compound, space group, theory, result, experiment
Fe4 Se5 Te1, "P1, #1", HSE06, computed minimum direct band gap 1.35 eV, -
PbFCl-type barium fluoroiodide, -, HSE06, computed minimum direct band gap 5.05 eV; density 5.27 g cm⁻³; decomposition energy ΔE_d (compound minus competing phases) -40 meV per atom, BaIF (P4/nmm): density 5.45 g/cm³ (Eu-doped)